Calculated properties

r²SCAN gives ordered W0.5Mo0.5 (#227) a direction-averaged ω_p of 7.483 eV and a mean ρ_0 × λ over crystal directions of 8.332 10⁻¹⁶ Ω m².

PBEsol gives Nb3AsN (#221) a direction-averaged ω_p of 4.545 eV, a mean ρ_0 × λ over crystal directions of 15.20 10⁻¹⁶ Ω m², a Poisson's ratio (Hill) of 0.329, a longitudinal wave velocity of the polycrystalline aggregate of 6.352 km/s, a polycrystalline transverse sound velocity of 3.204 km/s and a θ_D from elastic constants of 437.3 K.

PBEsol predicts that Hf2Si2TeSe (#99) (remark: doubtful) has a direction-averaged ω_p of 2.204 eV, a basal-plane Drude plasma energy ħω_p of 2.644 eV, a c-axis unscreened plasma energy of 0.768 eV, a mean ρ_0 × λ over crystal directions of 60.77 10⁻¹⁶ Ω m², an in-plane ρ_0 × λ (⊥ c) of 42.81 10⁻¹⁶ Ω m² and a ρ_0λ along c of 377.9 10⁻¹⁶ Ω m².

r²SCAN+rVV10 gives Sn2Zn (#225) a direction-averaged ω_p of 7.521 eV and a mean ρ_0 × λ over crystal directions of 11.09 10⁻¹⁶ Ω m².